Computed values

Au in Fm-3m, cleavage on the (110) plane, with a stepped cut in a cell of 2.92 × 8.25 Å
functional: r2SCAN+rVV10 on r2SCAN geometries
remark: not checked against measurements
relaxed work of separation (both faces together, for the lowest structure found in r2SCAN): 2.70 J/m²

Cu in Fm-3m, cleavage through a sheet of Rh on Cu sites in the (100) plane, 3.92 Rh per nm² or 1 per 4 primitive cells of the plane, neutral cell, cut between atomic planes 1.79 Å apart
functional: DFT (r2SCAN)
remark: not checked against measurements
relaxed work of separation (both faces together): 3.71 J/m²

cubic Ir in Fm-3m, no. 225, (111) cleavage with In replacing Ir atoms at the fracture plane, 1 In per 4 primitive in-plane unit cells (planar density 3.91 × 10¹⁴ cm⁻²), electrically neutral cell, fracture plane between layers initially 2.22 Å apart
functional: PBEsol on rescaled r2SCAN geometries
remark: not checked against measurements
relaxed work of separation (both faces together): 4.30 J/m²

cubic BaZrO3 in Pm-3m, no. 221, cleavage along the (110) plane, cubic perovskite, stepped fracture surface, in-plane cell 5.95 Å × 8.41 Å
functional: DFT (r2SCAN)
remark: not checked against measurements
relaxed work of separation (both faces together, for the lowest structure found in r2SCAN): 2.70 J/m²

cubic Rh in Fm-3m, no. 225, (111) cleavage with Pb replacing Rh atoms at the fracture plane, 1 Pb per 4 primitive in-plane unit cells (planar density 4.0 × 10¹⁴ cm⁻²), electrically neutral cell, fracture plane between layers initially 2.19 Å apart
functional: r2SCAN+rVV10 on r2SCAN geometries
remark: not checked against measurements; r2SCAN probably overstates the clean faces' magnetism
relaxed work of separation (both faces together): 3.86 J/m²

cubic ZrN in Fm-3m, no. 225, cleavage along the (110) plane, for a stepped cleave in a cell measuring 4.59 by 6.49 Å
functional: RPBE on rescaled r2SCAN geometries
remark: not checked against measurements
relaxed work of separation (both faces together, for the lowest structure found in r2SCAN): 3.63 J/m²

cubic Nb in Im-3m, no. 229, cleavage fracture along a (110) sheet of H_i defects, 1 H per 4 primitive in-plane unit cells (planar density 3.24 × 10¹⁴ cm⁻²), electrically neutral cell, fracture plane between layers initially 2.34 Å apart
functional: r2SCAN+rVV10 on r2SCAN geometries
remark: not checked against measurements
relaxed work of separation (both faces together): 4.69 J/m²

HfSe2 in P-3m1, cleavage on the (10-10) plane, 1T polytype, cut between atomic planes 1.08 Å apart, with Se outermost on both sides
functional: rev-vdW-DF2 on rescaled r2SCAN+rVV10 geometries
remark: not checked against measurements
relaxed work of separation (both faces together, in the 1×1 cell): 1.356 J/m²
rigid work of separation (both faces together, unrelaxed): 1.865 J/m²
peak traction (in rigid separation, estimated at r2SCAN+rVV10's peak opening): 12.7 GPa